Computed values

According to r2SCAN, Ti4Zn3Al (Pmmm) has a maximum ρλ over the transport axes of 22.0 ×10⁻¹⁶ Ω m².

According to HSE06, Li5V(PO4)2F2 (P2_1/c) has a calculated band gap Eg of 3.61 eV.

According to r2SCAN, SrAuSi (P-6m2) has a mean atomic volume of 24.5 Å³/atom.

According to r2SCAN+U+rVV10, KCrSn2Br8 (P-1) has a Cr atomic magnetic moment μ(Cr) of 2.89 μ_B.

At the r2SCAN level, CaTi2SnO6 (Amm2) shows an E(VB) − E(VB−1) of 1.63 eV.

At the r2SCAN level, Ti3SnC (Cmcm) shows a N_3d(EF) of Ti in states/(eV·Ti atom) of 0.80, a N_5s(EF) of Sn in states/(eV·Sn atom) of 0.009, a N_5p(EF) of Sn in states/(eV·Sn atom) of 0.11 and a N_2p(EF) of C in states/(eV·C atom) of 0.040.

At the r2SCAN level, Y8PtP3Se4 (R-3m) shows an average QTAIM charge of Y of 1.79 e, an average QTAIM charge of Pt of -2.21 e, an average QTAIM charge of P of -2.03 e and an average QTAIM charge of Se of -1.51 e.

At the r2SCAN level, Y3Zn4Al2 (C2/m) shows a formation energy from the elements of -0.49 eV atom⁻¹.

According to r2SCAN+U, Ca4FeAl5Si6O24(OH)2 (Pm) has a dNN(H–O) of 0.97 Å, a dNN(Si–O) of 1.57 Å, a dNN(Al–O) of 1.78 Å, a dNN(Fe–O) of 1.89 Å and a dNN(Ca–O) of 2.24 Å.

At the r2SCAN level, Ba6InAl (I4/mmm) shows a mean atomic volume of 52.2 Å³/atom.

At the r2SCAN+rVV10 level, Y6As5Te (C2/m) shows a N_4d(EF) of Y in states/(eV·Y atom) of 0.28, a N_4s(EF) of As in states/(eV·As atom) of 0.001, a N_4p(EF) of As in states/(eV·As atom) of 0.052, a N_5s(EF) of Te in states/(eV·Te atom) of 0.001 and a N_5p(EF) of Te in states/(eV·Te atom) of 0.046.

At the r2SCAN level, Pd2Ga (Pnma) shows a DOS at the Fermi level of 0.40 per eV per atom.